First-principles data

Task: estimate the DD-RSH-CAM result for Gd on Ge's site in α-quartz GeO2 (P3121).
Answer: d_min(Gd–O), q = +3 1.99 angstrom, off-center displacement of Gd (charge state +3) 2.09 angstrom, d_min(Gd–O), q = +2 2.06 angstrom, off-center displacement of Gd (charge state +2) 1.25 angstrom, d_min(Gd–O), q = 0 2.08 angstrom and off-center displacement of Gd (charge state 0) 0.54 angstrom

Task: estimate the r2SCAN+rVV10 result for cluster of 6 Nb atoms on Ir(111) (lowest form found, unreacted with the surface) (remark: this method missed its lab check; the program warned about an electronic state).
Answer: energy cost of splitting off one atom as an isolated adatom -0.23 eV

Task: estimate the HSE06-D3(BJ)//r2SCAN+rVV10 result for the reaction Mg-O-H* + AlMe3 → Mg-O-AlMe2* + CH4 (next cycle's ligand exchange; following O-H* + MgCp2 → O-Mg(C5H5)* + CpH and then O-Mg(C5H5)* + H2O → O-Mg(OH)* + CpH; the grafted Mg is bonded to two O and one OH of the surface) on α-cristobalite SiO2(101) surface with 4.9 single silanol groups/nm² (1.63 nm² cell) (remark: not checked against measurements; the reference surface relaxed to a lower form; the starting fragment isn't quite the equation's; the surface rearranged as it relaxed).
Answer: ΔE from infinitely separated reactants to infinitely separated products -1.38 eV, ΔE from infinitely separated reactants to infinitely separated products for the best of the sites tested -1.47 eV, net energy change for adsorption plus surface reaction, starting from separated reactants and excluding product desorption -1.58 eV and E_des of the gas-phase product 0.19 eV

Task: estimate the GGA-PBEsol result for defect-free fcc Cu (pulled normal to (771) at 0 K with the lateral lattice held and no shear, in its smallest cell, which allows no slip, tension positive).
Answer: tensile stress at 18% strain 20.9 GPa, tensile stress at 21% strain 21.8 GPa, tensile stress at 24% strain 22.4 GPa, tensile stress at 27% strain 22.7 GPa, tensile stress at 30% strain 22.9 GPa and tensile stress at 33% strain 23.0 GPa